DFT results

| compound | symmetry | system | method | remark | surface energy [J/m²] |
|---|---|---|---|---|---|
| Be2SnSiP4 | I-4 | (123) surface | DFT (r2SCAN) | may be polar | 1.18 |
| Heusler LiAg2Sn | - | (111)-oriented surface | DFT (r2SCAN) | - | 0.72 |
| tetragonal BaIr2P2 | I4/mmm, tetragonal | (105)-oriented surface | DFT (r2SCAN) | - | 0.83 |
| cubic ZnBe3Se4 | P-43m, cubic | (100)-oriented surface | DFT (r2SCAN) | - | 0.78 |
| triclinic ZrTiTa4O8N4 | P-1, triclinic | (-121)-oriented surface | DFT (r2SCAN) | - | 1.39 |
| tetragonal BeSiP2 | P-4m2, tetragonal | (211)-oriented surface | DFT (r2SCAN) | - | 1.37 |
| hexagonal Ti7Al | P-6m2, hexagonal | (30-31)-oriented surface | DFT (r2SCAN) | - | 2.13 |
| monoclinic MgPdO3 | P21/c, monoclinic | (001)-oriented surface | r2SCAN+rVV10 | - | 1.68 |